Simulation summary

When Cu on Zn's site next to N on O's site in wurtzite ZnO in P63mc (charge +3, spin 1/2, about Cs symmetry, nucleus: Cu with 2 O at 1.81 Å and 1 N at 1.88 Å, part of the defect, 1.88 Å from the atom with the most spin) is calculated with DD-PBE0 on HSE06 geometries (remark: not checked against measurements; may be spin-contaminated), the copper-63 quadrupolar coupling constant is -67.5 MHz. We ran HISS on a Ge vacancy near the interface of SiO2 on Si0.75Ge0.25(001) strained to Si (2.1 Å into the Si0.75Ge0.25 from interface 1, at a site bonded to 1 Ge + 3 Si) (remark: one site in one model; shallow levels aren't counted; the defect moves or rebonds away from this site; includes a wider rearrangement of the stack; its rebonding leaves an atom further out short of a bond) and found that its thermodynamically stable charge state for EF at the Si0.75Ge0.25 valence band maximum is 1 e and its charge state with the lowest formation energy for EF at the CBM of Si0.75Ge0.25 is -1 e. When an O atom (bonded to 2 Ga and 2 Zn; 3.73 Å from the defect) at an O vacancy with one H 3.7 Å away (charge -1; as H on metal; the missing O was bonded to 1 Ga and 3 Zn; the metals nearest to the vacant site are Ga at 1.3 Å, Ga at 1.7 Å, Zn at 2.3 Å, Zn at 3.3 Å and Zn at 3.4 Å) in amorphous In-Ga-Zn oxide (In:Ga:Zn = 1:3:6) is calculated with HSE06 on r²SCAN geometries (remark: such values missed their lab check; a learned potential made the glass; metals trap two of the electrons, and in HSE06 such forms are almost never as stable as charge +1), the ¹⁷O quadrupole coupling C_Q (eQV_zz/h) is 3.17 MHz. When a surface Si atom (bonded to 2 Ge, and to N of the adsorbate; level with the adsorbate-free surface's top heavy atom) beside intact adsorbed NH on Si0.5Ge0.5(100)-(2×1) slab whose dimer atoms each carry one H (adsorbed at a surface density of 0.82 × 10¹⁴ per cm²) is calculated with PBEsol ΔSCF on r²SCAN+rVV10 geometries (remark: one random arrangement of the alloy; at best metastable, as a reacted form is lower; a bond of the surface opens), the Si 2p3/2 binding energy (referenced to the vacuum level of the adsorbate-free surface, calibrated to one measured line) is 104.41 eV and the EB(Si 2p3/2) − EB(substrate Si 2p3/2) is 0.33 eV. When layered hexagonal phase of ZnO containing lithium at 16.7% and scandium at 16.7% of the cation sites, constrained to stay flat (0 GPa, Zn32Li8Sc8O48 quasirandom supercell, single configuration) is calculated with r²SCAN (remark: not checked against measurements), the unit-cell edge length a is 3.463 Å and the unit-cell parameter c is 4.408 Å. We ran r²SCAN+rVV10 on a shorted capacitor of polar (Pca21) Hf0.5Zr0.5O2 (001) between V(111) electrodes (8 cation planes thick, ordered alloy, bcc V strained to fit the film, abrupt single-domain model, polarization counted from cubic fluorite, planes counted from the interface that the polarization points away from) (remark: not checked against measurements; an electrode reconstructed) and found that its layer-averaged cation Bader charge (cation layer 7) is 2.65 e and its layer-averaged cation Bader charge (cation layer 8) is 2.11 e. When La on Hf's site (2.4 Å into the orthorhombic Hf0.5Zr0.5O2 from the electrode's outer plane that the polarization points towards; nearest its centre are La at 0.0 Å, O at 2.4 Å and O at 2.4 Å) in a stack of orthorhombic Hf0.5Zr0.5O2 sandwiched between W(001) electrodes is calculated with PBEsol on r²SCAN geometries (remark: atoms' shifts narrowly missed their lab check; one small model of the interface), the defect-induced initial-state O 1s binding-energy shift for one atom 2.4 Å from the defect center (lower-valued of 2 site types at that distance) is -0.25 eV, the defect-induced O 1s BE shift without final-state effects (one atom 2.4 Å from the defect center, higher signed value of the 2 site types there) is 0.01 eV, the defect-induced initial-state O 1s binding-energy shift averaged over 2 atoms 2.5 Å from the defect center is -0.20 eV, the defect-induced O 1s core-level binding-energy shift without final-state effects, for an individual atom 2.6 Å from the defect centre is -0.26 eV, the defect-induced O 1s core-level binding-energy shift without final-state effects, for an individual atom 2.7 Å from the defect centre is -0.15 eV and the defect-induced W 4f core-level binding-energy shift without final-state effects, for an individual atom 3.2 Å from the defect centre is -0.03 eV. When an O atom (bonded to 3 In and 1 Zn; 3.12 Å from the defect) at interstitial H (charge -1; as H on metal; nearest metals Zn at 1.8 Å, In at 2.0 Å, In at 3.3 Å, In at 3.3 Å and In at 3.4 Å) in amorphous In-Zn oxide (In:Zn = 5:1) is calculated with LAK on r²SCAN geometries (remark: such values missed their lab check; a learned potential made the glass; usually not the lowest form at this charge), the ¹⁷O quadrupole coupling C_Q (eQV_zz/h) is -1.79 MHz. We ran r²SCAN on Pd on Ti's site in amorphous TiSi (mean over sites) (remark: not checked against measurements; a learned potential made the glass) and found that its E_sub (vs. bulk Pd and bulk Ti) is 0.55 eV. When a defect pair of a carbon-for-silicon substitution and an interstitial lithium atom in alpha-quartz silica in #154 (lowest-energy structure taken separately for each charge) is calculated with DD-r²SCAN (remark: not checked against measurements), the lowest diagonal component of the elastic dipole tensor in its principal axes, for charge state -1 and a Fermi level at the valence band edge (positive if it swells the crystal) is -5.6 eV, the middle eigenvalue of the elastic dipole tensor, charge state -1, EF at the valence band maximum (positive for lattice expansion) is 7.5 eV and the largest principal value of the elastic dipole tensor in charge state -1 with the Fermi level at the VBM (positive for lattice expansion) is 12.2 eV. We ran RPBE on rescaled r²SCAN geometries on an unsupported 1.22-nm-thick nanosheet with (100) faces, made of cubic PtAl in #198 (thickness 10 atomic layers, each face terminated by Al and Pt and cut 0.92 Å above the subsurface Al/Pt layer, ordered N adatoms on the top face only, areal density 4.2 nm⁻²) and found that its N(EF) per atom of the conductor is 0.211 states/(eV atom). We ran transition-state theory on HSE06//r²SCAN+rVV10 on a single O atom adsorbed on monolayer 1T-PtS2 (remark: the same calculation in r2SCAN+rVV10 missed its lab check on barriers; the prefactor is assumed, and may be tenfold off) and found that its hopping rate per path in the easiest direction at 25 °C is 6.7e-31 s⁻¹, its hopping rate per path in the easiest direction at 100 °C is 3.6e-22 s⁻¹, its hopping rate per path in the easiest direction at 250 °C is 3.5e-12 s⁻¹ and its hopping rate per path in the easiest direction at 400 °C is 1.3e-06 s⁻¹. When the Re_3 cluster on α-Al2O3(0001) hydroxylated with 15.3 bridging OH per nm² (most stable of the structures adsorbed flat) is calculated with r²SCAN+rVV10 (remark: may include a change of the surface itself; the flat form isn't level), the closest Re···Re contact within the cluster is 2.19 Å, the minimum distance to surface O atoms is 2.25 Å, the Bader net charge on the supported cluster (positive = electron-deficient) is 0.09 e, the Hirshfeld net spin population N↑ − N↓ of the cluster is 2.9 μ_B and the energy to detach the cluster from the support with its shape held frozen (positive if bound) is 1.99 eV. We ran ωB97X-D3(BJ) on the protonolysis reaction SiHI2NH2(g) + NH3(g) → SiI2(NH2)2(g) + H2(g) and found that its entropy change of the reaction at 298 K and 1 bar is -41.8 J/(mol K) and its ZPE correction to ΔH_rxn is -15.4 kJ mol⁻¹. When the band of the bend of NH bonded to two Mo and N (the lower in wavenumber of 2 such; one mode per cell) at the reacting site after the step N2H4 → NHNH2* + H* (N2H4 dissociates at a bond to H) on O/Mo(110) (2×1), 0.5 ML in threefold hollow sites (cell covering 1.1 square nanometres) is calculated with r²SCAN+rVV10 (remark: such values missed their lab check in r2SCAN+rVV10; the product may have lower forms), the harmonic vibrational frequency is 739 1/cm and the harmonic frequency with H replaced by D is 577 1/cm. We ran LDA on antipolar Pbca-ZrO2 with 6.25% of the host cations replaced by tin (epitaxially strained to the (111) plane of the polar phase at +2% biaxial strain, in its own lowest-energy orientation, single Zr30Sn2O64 SQS) (remark: not checked against measurements) and found that its shortest cell edge in the pseudocubic setting is 5.039 Å, its second-longest pseudocubic lattice parameter is 5.069 Å and its longest pseudocubic axis is 5.253 Å. When a beryllium-for-hafnium substitution in HZO (HfZrO4) in #65 is calculated with r²SCAN, the number of singly occupied orbitals in the +2 charge state is 0.0, the number of singly occupied orbitals in the +1 charge state is 1, the number of singly occupied orbitals in the 0 charge state is 0.0 and the number of singly occupied orbitals in the -2 charge state is 0.0. When an O atom (bonded to 3 In and 1 Zn; 3.05 Å from the defect) at an O vacancy (charge +2; the missing O was bonded to 2 In and 1 Ga; nearest metals Ga at 2.1 Å, In at 2.4 Å, In at 2.4 Å, Zn at 2.9 Å and In at 3.5 Å) in amorphous In-Ga-Zn oxide (In:Ga:Zn = 10:1:1) is calculated with r²SCAN (remark: not checked against measurements; a learned potential made the glass; without the cell's charged background, about 0.2 eV higher per unit of positive charge; with the core hole its sign may differ), the initial-state O 1s core-level binding energy shift relative to the O average in the defect-free film is -0.45 eV and the initial-state O 1s core-level binding energy shift relative to the same atom in the defect-free structure is -0.19 eV. We ran r²SCAN on an In atom (bonded to 5 O; to 6 O without the defect; 2.52 Å from the defect) at an O vacancy (charge +2; the missing O was bonded to 2 In and 1 Ga; nearest metals In at 2.5 Å, Ga at 2.6 Å, In at 2.6 Å, In at 3.2 Å and In at 3.5 Å) in amorphous In-Ga-Zn oxide (In:Ga:Zn = 4:1:1) (remark: not checked against measurements; a learned potential made the glass; without the cell's charged background, about 0.2 eV higher per unit of positive charge; with the core hole its sign may differ) and found that its initial-state In 1s core-level binding energy shift relative to the In average in the defect-free film is 0.30 eV and its initial-state In 1s core-level binding energy shift relative to the same atom in the defect-free structure is 0.45 eV. When the reaction CH3OH* → CH2OH* + H* on Rh(111) precovered with 1.9 (MeCp) per nm² (1.57 nm² cell) is calculated with rev-vdW-DF2 (remark: this method missed its lab check on clean surfaces' barriers; it binds differently on the clean surface; the clean surface's cell may differ in width), the change in transition-state energy from the clean surface, with both energies relative to the gas is 0.07 eV. When IrCl(CO)3 + SiH3N(CH3)2 → Ir(N(CH3)2)(CO)3 + SiH3Cl (ligand exchange, gas phase) is calculated with PBE0-D3(BJ)//ωB97X-D3(BJ) (remark: not checked against measurements; the saddle lies below the separated products), the ΔH‡ (298 K, singlet path, vs. separated reactants) is 35.0 kJ mol⁻¹. When S on Si's site next to Se on Si's site in diamond cubic Si in Fd-3m (charge +1, spin 1/2, about C3v symmetry, nucleus: Si with 4 Si at 2.35 to 2.36 Å, 4.62 Å from the atom with the most spin, mean of 3 alike) is calculated with DD-PBE0 on HSE06 geometries (remark: probably depends on the cell's size; sensitive to the k-mesh; the isotropic part lacks core polarization), the ²⁹Si isotropic hyperfine coupling constant is -12.8 MHz and the ²⁹Si anisotropic hyperfine parameter b (with A∥ = a + 2b) is -0.36 MHz. When a 6-atom Fe cluster on bare AlN(10-10) (lowest heaped or upright form) is calculated with r²SCAN+rVV10, the closest Fe···Fe contact within the cluster is 2.29 Å, the minimum distance to surface N atoms is 1.91 Å, the Bader net charge on the supported cluster (positive = electron-deficient) is 0.58 e, the Hirshfeld net spin population N↑ − N↓ of the cluster is 20.0 μ_B and the energy to detach the cluster from the support with its shape held frozen (positive if bound) is 9.83 eV. We ran ωB97X-D3(BJ) on gaseous CrCp(OH) (name: (cyclopentadienyl)(hydroxo)chromium) and found that its shortest central atom–ligand distance d(Cr–C) is 2.286 Å, its longest Cr–C distance from the central atom to a ligand is 2.328 Å, its R_Cr–O is 1.835 Å and its Cp–Cr–O bond angle is 173 deg. We ran PBEsol ΔSCF on r²SCAN+rVV10 geometries on an S atom (bonded to 3 Co of the surface) of reacted SOCl2 (split into S (on Co), O (on Co) and 2 × Cl (on Co)) on bare Co(0001) (coverage 1.19 per nm²) (remark: other products may be lower) and found that its binding energy of the S 2p3/2 photoemission line (zero at the Fermi level, calibrated using one measured line) is 161.07 eV. When an ordered monolayer of the phosphonic acid C12H27O3P (R-PO(OH)2 → RPO3H* + ½ H2, R = dodecyl) on bare TiC(100) surface is calculated with r²SCAN+rVV10 on rev-vdW-DF2 geometries (remark: not checked against measurements; a small difference, which magnifies errors), the ΔE_rxn per additional molecule for a coverage change from 3.06 to 3.57 nm⁻² (exothermic if negative) is -3.8 eV and the ΔE_rxn per additional molecule for a coverage change from 3.57 to 4.29 nm⁻² (exothermic if negative) is -2.8 eV. We ran HSE on an added C atom (bonded to 4 C at 1.61 to 1.69 Å; 5.8 Å into the 4H-SiC from the interface at the Si face (0001) of 4H-SiC) at C on Si's site (charge 0; 5.8 Å into the 4H-SiC from the interface at the Si face (0001) of 4H-SiC) in a stack of SiO2/4H-SiC (polar faces) (remark: one small model of the interface) and found that its ground-state IAO charge of C is 0.09 e. We ran r²SCAN ΔSCF on r²SCAN+rVV10 geometries on an N atom (bonded to 2 C and Ta, and to Si of the surface; N-C 1.49 to 1.50 Å, N-Ta 2.25 Å, N-surface Si 1.87 Å) of intact adsorbed Ta(NMe2)5 on pristine (0001) facet of β-phase Si3N4 (adsorbed at a surface density of 0.67 × 10¹⁴ per cm²) (remark: its lab check passed, but had no case like this; the surface is metastable, as it has a lower form; at best metastable, as a reacted form is lower) and found that its N 1s binding energy (referenced to the vacuum level of the adsorbate-free surface, calibrated to one measured line) is 405.38 eV, its EB(N 1s) − EB(substrate N 1s) is 2.74 eV, its N 1s initial-state shift vs. the substrate line is 2.70 eV and its final-state component of the N 1s CLS (referenced to the substrate line) is 0.04 eV. We ran r²SCAN-D4/SMD//B3LYP-D4 on the process SiH3(NH2) + H2O2 → SiH2(OH)(NH2) + H2O in the aqueous phase (undissociated solutes at 1 mol L⁻¹ in pure water, no explicit solvent molecules) (remark: checked against only a few measurements) and found that its free energy of reaction ΔGr (T = 25 °C) is -435.6 kJ mol⁻¹. When the reaction O-H* + O-Ti(NEtMe)3* → (O)2Ti(NEtMe)2* + HNEtMe (later ligand exchange; following O-H* + Ti(NEtMe)4 → O-Ti(NEtMe)3* + HNEtMe; the grafted Ti is bonded to one O of the surface) on anatase TiO2(001) surface hydroxylated with 4.7 singly coordinated (terminal) OH per nm² (cell cross-section 1.28 nm² parallel to the surface) is calculated with HSE06-D3(BJ)//r²SCAN+rVV10 (remark: r2SCAN+rVV10 missed its lab check on barriers; may be largely strain; the forward barrier counts from a state in which a bond has already changed; the starting surface has a lower form), the activation barrier from an intermediate is 0.20 eV, the reverse barrier from an intermediate is 0.34 eV and the overall reaction barrier, maximum energy rise from any state to a subsequent state, including product desorption is 0.31 eV. When an O atom (of a hydroxyl; neighbours Ga at 1.83 Å (which has 4 O), In at 2.18 Å (5 O); H at 0.986 Å; 0.99 Å from the defect) at interstitial H (charge +1; as a hydroxyl; nearest metals Ga at 2.3 Å, Ga at 2.5 Å, Zn at 2.6 Å, In at 2.7 Å and Zn at 3.2 Å) in amorphous InGaZnO_x (In/Ga/Zn molar ratio 2/2/1) (1 eV line broadening, absolute energy scale set by the measured peak of ZnO) is calculated with LAK with a full core hole on r²SCAN geometries (remark: not checked against measurements; a learned potential made the glass), the O K-edge peak absorption cross section (single peak) is 1.66 Mb. When a nitrogen-for-tellurium substitution in cubic Mg3CdTe4 in #215 (atomically ordered alloy) is calculated with HSE (remark: spin-orbit coupling matters here, and is left out; a lower state may be missing; a charge may not be stable; the host's gap may be too narrow; not checked against measurements), the donor level (+1/0) above Ev is 0.24 eV, the donor level (+1/0) below Ec is 2.52 eV, the acceptor level (0/-1) above Ev is 0.36 eV and the acceptor level (0/-1) below Ec is 2.39 eV.